Computed values

formula & space group & system & method & remark & result & measured \\
\hline
TaPdGe & P-6m2 & - & PET-OMat-S (machine-learned potential) & - & enthalpy of formation -0.30 eV per atom & - \\
NaRbTa2S4 & P-3m1 & - & DFT-PBEsol & - & lowest Γ-point phonon frequency excluding acoustic modes (imaginary reported as negative) 41.67 cm-1; average lattice thermal conductivity at room temperature 14.08 W m⁻¹ K⁻¹; κph(300 K) perpendicular to the c axis 19.50 W m⁻¹ K⁻¹; isotropic average of the lattice thermal conductivity tensor at room temperature in the absence of isotopic disorder 14.39 W m⁻¹ K⁻¹ & - \\
ZrO2 & P42/nmc & +1% biaxial strain in the (100) plane & DFT-HSE06 & - & calculated Eg (direct) 5.765 eV & ZrO2 (tetragonal, P42/nmc): smallest direct gap 5.87 eV (film, nanostructure, 5 nm layers in Al2O3 nanolaminate, Al2O3 absorption subtracted, optical transmission and reflection) \\
Ir2EuGe2 & I4/mmm & on the lattice of CaIr2Ge2 & DFT-PBEsol & - & mean NN distance 2.596 angstrom; average Eu-site bond length (16 nearest neighbors) 3.248 angstrom & - \\
InAu2Pt & I-4m2 & - & DFT-r2SCAN & - & enthalpy of formation -0.22 eV per atom & - \\
GaInCu2S4 & I-4 & - & DFT-r2SCAN & - & Hill-averaged shear modulus GH 32.17 GPa; Hill Young's modulus EH 84.91 GPa; ω_max(Γ) of the simulation cell 340.2 cm-1; formation energy referenced to the I-42d phases of CuInS2 and CuGaS2 3.612 meV/atom; polycrystalline Poisson's ratio ν (Hill average) 0.320; isotropic aggregate VP 5.141 km s⁻¹ & - \\
TlCdAsCl6 & P312 & - & GW (G0W0 from PBEsol) & - & calculated Eg (direct) 4.620 eV & - \\
Si3Ge7 & R3m & - & DFT-r2SCAN & without LO-TO splitting & maximum zone-center phonon frequency (no LO-TO splitting) 476 cm-1 & - \\
VNaK2O8 & I-42m & - & MACE-MPA-0 (machine-learned potential) & doubtful: it relaxed to a cell whose proportions differ from the given one's by over 8% & average volume per atom 14.8 Å³ per atom & - \\
Ag2B2TeS2Se & C2 & +3.6% biaxial strain in the (001) plane, other dimensions held & RS-DDH & - & calculated Eg (direct) 2.241 eV & - \\
Al2Zn2Se5 & P-3m1 & - & rVV10 & - & enthalpy of formation -0.65 eV per atom & - \\
Ca2IrZn6 & P-3m1 & - & optB88-vdW & doubtful & electronic DOS in a window of about ±0.2 eV centered on the Fermi energy 0.339 states/eV per atom & - \\
PbSrSe2 & P4/mmm & - & vdW-DF-C09 & - & directionally averaged hole effective mass (harmonic mean) 0.145 m_e & - \\
Pt3Ir6ZrHf2 & C2/m & -1.5% biaxial strain in the (001) plane & DFT-r2SCAN & - & maximum distance from Zr to its first-shell neighbors 2.826 angstrom; lattice strain Δd/d0 of the (001) planes 0.793 % & - \\
Al5Sb2As3 & Cm & - & B1WC & - & calculated band gap 1.69 eV & - \\
CdSr2O3 & P-3m1 & - & mBJ & - & calculated band gap 3.94 eV & - \\
Cu & - & +2% uniaxial strain along [110], other dimensions held & DFT-HSE06 & - & electronic DOS in a window of about ±0.2 eV centered on the Fermi energy 0.227 states/eV per atom; mean magnitude of the group velocity on the Fermi surface 14.46 10⁵ m/s & - \\
Zn2Au4YLa5 & I4mm & - & TASK & - & electronic DOS in a window of about ±0.4 eV centered on the Fermi energy 0.638 states/eV per atom & - \\
In4GaNSb4 & R3m & - & DFT-r2SCAN & - & average volume per atom 29.8 Å³ per atom & - \\
Al4P3As & Pmm2 & - & LAK & - & calculated Eg (direct) 2.215 eV & - \\
Zr3Cd2O8 & C2/m & - & DFT (LDA) & - & calculated band gap 3.27 eV & - \\
LiNbIrTl & F-43m & - & PET-MAD-S 1.6+D3(BJ) (machine-learned potential) & - & average volume per atom 16.1 Å³ per atom & - \\
BiIn & P4/nmm & +0.75% shear strain between [100] and [001] & DFT-HSE06 & - & lowest Γ-point phonon frequency excluding acoustic modes (imaginary reported as negative) 41.45 cm-1 & - \\
Mg3Y & P6_3/mmc & on the lattice of YAl3 & DFT-PBEsol & - & electronic DOS in a window of about ±0.2 eV centered on the Fermi energy 0.668 states/eV per atom & - \\